When a nanosheet of ordered PdSe0.5S1.5 (Pc) (1 layer thick) is calculated with r2SCAN (remark: doubtful: it includes the strain energy of another functional's geometry), the formation energy is -0.32 eV per atom.
When Zr4N (Cmce) is calculated with MS-B86bl, the density of states within about 0.2 eV of the Fermi level is 0.714 states/eV per atom.
When MgPbS2 (R-3m) is calculated with HSE06, the volume is 21.9 Å³ per atom.
When the (100) surface of Fe2Co5Si (Pbam) (7.2 Å thick film) is calculated with r2SCAN, the work function is 4.29 eV.